Computed values

According to DFT (r2SCAN), a Cr(Zn) center in wurtzite zinc oxide (q = +1, spin state 2S = 3) has a Cr–O distance to the 2 nearest O neighbors of 1.89 angstrom, a radial force constant kr between Cr and each of its 2 nearest O neighbours of 11.7 eV/Å², an interatomic distance r(Cr–O) to the 3rd through 4th closest O atoms of 1.92 angstrom and a Cr–O bond-stretching force constant k (3rd–4th closest O atoms) of 8.2 eV/Å².